DFT results

- ilmenite-type zinc metagermanate: r2SCAN with HSE06 band edges p-type doping limit above the VBM 1.80 eV
- Y₄Si₂O₇S₃ in I4₁/amd: r2SCAN with HSE06 band edges p-type doping limit above the VBM 0.78 eV, n-type Fermi-level limit below the conduction band edge 0.80 eV
- YAlTeO₆ in P-31c: r2SCAN with HSE06 band edges (remark: only lower bounds) p-type doping limit above the VBM 1.57 eV, n-type Fermi-level limit below the conduction band edge 1.27 eV
- ordered GeTe₀.₂₅Se₀.₇₅ in R3m: r2SCAN+rVV10 with HSE06 band edges p-type doping limit above the VBM -0.70 eV
- Y6MoO12 in R-3: r2SCAN with HSE06 band edges (remark: only lower bounds) p-type doping limit above the VBM 1.59 eV, n-type Fermi-level limit below the conduction band edge 0.28 eV
- Lu₅GaS₉ in P-1: r2SCAN with HSE06 band edges p-type doping limit above the VBM 0.70 eV, n-type Fermi-level limit below the conduction band edge 0.15 eV
- CaZn2As2 in P-3m1: r2SCAN with HSE06 band edges p-type doping limit above the VBM -1.09 eV, n-type Fermi-level limit below the conduction band edge 0.29 eV
- rock-salt barium sulfide: r2SCAN+rVV10 with HSE06 band edges p-type doping limit above the VBM -0.18 eV, n-type Fermi-level limit below the conduction band edge -1.68 eV
- spinel AgIn₅S₈: r2SCAN with HSE06 band edges p-type doping limit above the VBM 0.84 eV, n-type Fermi-level limit below the conduction band edge -0.70 eV
- BiSnSbO₆ in P312: r2SCAN with HSE06 band edges p-type doping limit above the VBM 1.60 eV, n-type Fermi-level limit below the conduction band edge 0.77 eV
- Bi2O3 in P21/c: r2SCAN with HSE06 band edges p-type doping limit above the VBM 0.88 eV, n-type Fermi-level limit below the conduction band edge 0.98 eV
- ordered In₀.₁₂₅Ga₀.₈₇₅N in Cm: r2SCAN with HSE06 band edges p-type doping limit above the VBM 0.04 eV, n-type Fermi-level limit below the conduction band edge -1.12 eV
- CaB₂C₂ in I4/mcm: r2SCAN with HSE06 band edges p-type doping limit above the VBM -0.20 eV, n-type Fermi-level limit below the conduction band edge -1.95 eV
- platinum tetrafluoride in Fdd2: r2SCAN with HSE06 band edges (remark: only lower bounds) p-type doping limit above the VBM -1.42 eV
- Zn₄B₆O₁₃ in I-43m: r2SCAN with HSE06 band edges (remark: only lower bounds) p-type doping limit above the VBM 1.08 eV, n-type Fermi-level limit below the conduction band edge 0.30 eV
- CaGa₂As₂ in R-3m: r2SCAN with HSE06 band edges p-type doping limit above the VBM -1.61 eV, n-type Fermi-level limit below the conduction band edge 0.27 eV
- LaS2 in Pnma: r2SCAN with HSE06 band edges p-type doping limit above the VBM -0.19 eV, n-type Fermi-level limit below the conduction band edge -0.19 eV
- CaB4S7 in Pmn21: r2SCAN with HSE06 band edges p-type doping limit above the VBM 0.51 eV, n-type Fermi-level limit below the conduction band edge 1.60 eV
- BaSi(PO₄)₂ in C2/m: r2SCAN with HSE06 band edges (remark: only lower bounds) p-type doping limit above the VBM 0.70 eV, n-type Fermi-level limit below the conduction band edge 2.64 eV
- Cu2TiTe3 in C2/m: r2SCAN with HSE06 band edges p-type doping limit above the VBM -0.63 eV, n-type Fermi-level limit below the conduction band edge -0.02 eV
- monoclinic As2Se3 in P21/c: r2SCAN+rVV10 with HSE06 band edges p-type doping limit above the VBM -0.08 eV, n-type Fermi-level limit below the conduction band edge 0.23 eV
- germanium disulfide in I-42d: r2SCAN with HSE06 band edges p-type doping limit above the VBM 0.20 eV, n-type Fermi-level limit below the conduction band edge 0.47 eV
- strontium nitrate in Pa-3: r2SCAN with HSE06 band edges (remark: only lower bounds) p-type doping limit above the VBM 2.57 eV, n-type Fermi-level limit below the conduction band edge 0.39 eV
- sulvanite Cu₃VS₄: r2SCAN with HSE06 band edges p-type doping limit above the VBM -0.54 eV, n-type Fermi-level limit below the conduction band edge -0.11 eV
- magnesium selenite in Pnma: r2SCAN with HSE06 band edges p-type doping limit above the VBM 0.60 eV, n-type Fermi-level limit below the conduction band edge 2.45 eV
- spinel zinc indate in Fd-3m: r2SCAN with HSE06 band edges p-type doping limit above the VBM 2.05 eV, n-type Fermi-level limit below the conduction band edge -0.92 eV
- Sr₂ZnBiP in P2₁/m: r2SCAN+rVV10 with HSE06 band edges p-type doping limit above the VBM -0.59 eV, n-type Fermi-level limit below the conduction band edge -0.15 eV
- Mg₂ZnN₂ in I4/mmm: r2SCAN with HSE06 band edges p-type doping limit above the VBM 0.27 eV, n-type Fermi-level limit below the conduction band edge -0.82 eV
- Ca₂SiSe₄ in Pnma: r2SCAN+rVV10 with HSE06 band edges p-type doping limit above the VBM 0.06 eV
- SrSnTeO₆ in P312: r2SCAN with HSE06 band edges (remark: only lower bounds) p-type doping limit above the VBM 1.77 eV, n-type Fermi-level limit below the conduction band edge -0.04 eV
- Ca2MgAs2 in Cmc21: r2SCAN+rVV10 with HSE06 band edges p-type doping limit above the VBM 0.31 eV, n-type Fermi-level limit below the conduction band edge -0.15 eV
- CoBO₃ in R-3c: r2SCAN with HSE06 band edges (remark: only lower bounds) p-type doping limit above the VBM -0.61 eV, n-type Fermi-level limit below the conduction band edge -0.38 eV